First-principles data

According to HSE06@PBE, the (110) surface of C (No. 227) (8.8 Å film, hydrogen-capped) has a valence band maximum below the vacuum level of 3.7 eV.
According to DFT (PBEsol), the (0001) surface of α-Bi (3.9 Å film) has a valence band maximum below the vacuum level of 4.7 eV.
According to HSE06@PBE, the (110) surface of CaGeN2 (No. 122) (7.7 Å film) has a valence band maximum below the vacuum level of 5.4 eV.
At the HSE06@PBE level, the (010) surface of baddeleyite-type HfO2 (5.2 Å film) shows a valence band maximum below the vacuum level of 5.1 eV.